| Crystal | Symmetry | System | Functional | Mean surface energy γ [J/m²] | Azimuthally averaged mean surface stress (tensile > 0) [N/m] |
|---|---|---|---|---|---|
| C14 Laves phase ErOs₂ | - | (0001) surface plane, outermost layer Os, subsurface Er and, on the other side, outermost layer Er, subsurface 3 Os | DFT (r2SCAN) | 2.38 | 1.1 |
| NbNi₄Rh | #216 | (111) surface plane, outermost layer Rh, subsurface Ni and, on the other side, outermost layer 3 Ni, subsurface Nb | DFT (r2SCAN) | 2.60 | 1.8 |
| La2Te | I4/mmm | (101) surface, ending in half a plane of La over La and La and, on the other side, ending in half a plane of La over Te | r2SCAN+rVV10 | 0.97 | 1.1 |
| Mg₂Rh₃Zn | #65 | (001) surface plane, outermost layer Mg₂Zn, subsurface 3 Rh and, on the other side, outermost layer 3 Rh, subsurface Mg₂Zn | DFT (r2SCAN) | 1.94 | 0.9 |
| HfTi₂Pd₄Sb₄ | #121 | (101) surface plane, outermost layer Sb, subsurface Pd and, on the other side, outermost layer Pd, subsurface TiSb | DFT (r2SCAN) | 1.30 | 1.3 |
| Y₃ZrZn₄ | #123 | (100) surface plane, outermost layer Y₃Zr, subsurface 4 Zn and, on the other side, outermost layer 4 Zn, subsurface Y₃Zr | DFT (r2SCAN) | 1.48 | 1.0 |
| Ca₄PdGa₃ | #25 | (001) surface plane, outermost layer Ca, subsurface Ga and Pd and, on the other side, outermost layer Ca, subsurface Ga, Ga, Ca and Ca | DFT (r2SCAN) | 0.53 | 0.6 |
| 4H-BaRuO₃ | - | (101̄1) surface plane, outermost layer BaO₃, subsurface Ba and, on the other side, outermost layer Ba, subsurface O | DFT (r2SCAN) | 1.20 | 0.3 |
| Na₂UTeO₇ | #40 | (011) surface plane, outermost layer half a plane of O, subsurface 2 O and, on the other side, outermost layer half a plane of O, subsurface O | DFT (r2SCAN) | 1.03 | 0.0 |
| Ba3Sc2Cr2As2O5 | I4/mmm | (001) surface, ending in As over 2 Cr and, on the other side, ending in Ba over 2 O | DFT (r2SCAN) | 1.15 | -0.8 |
| Zr₆CO | #163 | (101̄0) surface plane, outermost layer Zr₄O₂, subsurface Zr₄C and, on the other side, outermost layer Zr₄C, subsurface Zr₄C | DFT (r2SCAN) | 1.95 | 1.8 |
| Co3Ru | P-6m2 | (10-11) surface, ending in Co over Ru and, on the other side, ending in Co over Co and Ru | DFT (r2SCAN) | 2.41 | 1.1 |
| AuInCr₄S₈ | #216 | (311) surface plane, outermost layer half a plane of S, subsurface Cr, 2 S, S, S and Au and, on the other side, outermost layer half a plane of S, subsurface S, S and In | DFT (r2SCAN) | 0.81 | 1.0 |
| Sb₄Se₃S₃ | #26 | (011) surface plane, outermost layer S, subsurface S and, on the other side, outermost layer S, subsurface Se | r2SCAN+rVV10 | 0.30 | 0.2 |
| CaNiAs | #187 | (0001) surface plane, outermost layer Ca, subsurface NiAs and, on the other side, outermost layer NiAs, subsurface Ca | DFT (r2SCAN) | 1.37 | -0.2 |
| Sr3TiRuO7 | I4mm | (101) surface, ending in O over Sr, O and TiO and, on the other side, ending in Sr over O, Sr, O and RuO | DFT (r2SCAN) | 1.28 | 1.5 |
| La₅Sn₃ | #140 | (110) surface plane, outermost layer La₂Sn₂, subsurface 2 La and, on the other side, outermost layer 2 La, subsurface Sn | DFT (r2SCAN) | 0.90 | 0.7 |
| beta-Y₅Mg₂₄ | - | (211) surface plane, outermost layer Mg, subsurface 4 Mg and, on the other side, outermost layer Mg, subsurface 2 Mg and 2 Mg | DFT (r2SCAN) | 0.91 | 0.6 |
| Ba₄CaMg | #123 | (101) surface plane, outermost layer CaMg, subsurface Ba and, on the other side, outermost layer Ba, subsurface Ba and Ba | DFT (r2SCAN) | 0.39 | 0.2 |
| Cu₂InGaTe₄ | #121 | (101) surface plane, outermost layer In, subsurface Te and, on the other side, outermost layer Te, subsurface Cu | r2SCAN+rVV10 | 0.68 | 1.0 |
| CdZn3Se4 | Amm2 | (010) surface, ending in CdZnSe2 over Se and, on the other side, ending in Se over 2 Zn | r2SCAN+rVV10 | 0.51 | 0.4 |
| Cu2CdSiTeSe3 | Cm | (001) surface, ending in half a plane of Cu over 2 Se and, on the other side, ending in half a plane of Cu over Te | DFT (r2SCAN) | 0.29 | 0.1 |
| Cd₂Sn₂SbAs₃ | #5 | (001) surface plane, outermost layer Sb, subsurface Cd and, on the other side, outermost layer Cd, subsurface As | r2SCAN+rVV10 | 0.70 | 1.3 |
| Ti₆Bi₂As | #189 | (0001) surface plane, outermost layer Ti₃As, subsurface Ti₃Bi₂ and, on the other side, outermost layer Ti₃Bi₂, subsurface Ti₃As | DFT (r2SCAN) | 1.57 | 0.5 |
| SrNi₂Al₉ | #191 | (101̄0) surface plane, outermost layer SrAl, subsurface 2 Al and, on the other side, outermost layer 2 Al, subsurface Ni | DFT (r2SCAN) | 1.11 | 1.1 |
| YMnRuGe2 | I-4m2 | (101) surface, ending in Mn over Ge and, on the other side, ending in Y over Ru | DFT (r2SCAN) | 1.73 | 0.5 |
| Y₂Co₁₂P₇ | #174 | (112̄0) surface plane, outermost layer CoP, subsurface P and, on the other side, outermost layer Co, subsurface Y₂P, Co and P | DFT (r2SCAN) | 2.18 | 1.3 |
| Heusler Ni₂HfAl | - | (111) surface plane, outermost layer Hf, subsurface Ni and, on the other side, outermost layer Ni, subsurface Al | DFT (r2SCAN) | 2.28 | 4.2 |
| Ba8IrPtAu2 | P2/m | (010) surface, ending in Ba2Au over Ba2Ir and, on the other side, ending in Ba2Pt over Ba2Au | DFT (r2SCAN) | 0.49 | 0.2 |
| SrRh2 | Fd-3m | (111) surface, ending in Rh over Sr and, on the other side, ending in Sr over 3 Rh | DFT (r2SCAN) | 1.21 | 2.3 |
| Fe6Ge2B | P-62m | (11-20) surface, ending in Fe over 2 Fe, Fe and Ge2B and, on the other side, ending in 2 Fe over Ge2B | DFT (r2SCAN) | 1.82 | 0.4 |
| Zr₈Sn | #139 | (101) surface plane, outermost layer half a plane of Zr, subsurface 3 Zr and, on the other side, outermost layer half a plane of Zr, subsurface Zr₂Sn | DFT (r2SCAN) | 1.76 | 1.4 |